Calculated properties

monoclinic SrCaSiO₄ (space group P2₁/c); G0W0 from r²SCAN; calculated G0W0 band gap 7.72 eV